Calculated properties

| Formula | Space group | System | Theory | Remark | Lattice thermal conductivity at 200 K [W/(m K)] | Lattice thermal conductivity at 400 K [W/(m K)] | Lattice thermal conductivity at 600 K [W/(m K)] |
|---|---|---|---|---|---|---|---|
| 3C-SiC | F4̄3m | Ge_C defect, neutral, defect concentration 1 × 10²⁰ cm⁻³ | PBEsol (partly with r²SCAN force constants) + T-matrix and Boltzmann transport | the same calculation in r2SCAN missed its lab check; may not be converged in the phonon mesh | 286 | 156 | 111 |